HSEsol run on rutile tin dioxide (P4₂/mnm), substitutional magnesium on the tin site, most stable geometry for each charge state (remark: not checked against measurements) finished: Ω_rel for q = -2 with E_F at the valence-band maximum = 1.7 Å³, charge-state -2 relaxation volume, Fermi level pinned to the conduction band edge = -15.4 Å³, sensitivity of the defect formation energy to biaxial tensile strain in the (001) plane, charge state -2, electron chemical potential at the VBM = -50 meV/%, ∂E_form/∂ε for [100] uniaxial loading with free lateral relaxation, tensile strain positive, charge -2, Fermi energy at the VBM = -10 meV/%
PBEsol run on monoclinic ZrO2 (P21/c), interstitial La, in the lowest form on its migration path (remark: a rival form or path lies close; not checked against measurements) finished: Ω_rel for q = +3 with E_F at the valence-band maximum = 28.9 Å³, charge-state +3 relaxation volume, Fermi level pinned to the conduction band edge = 31.7 Å³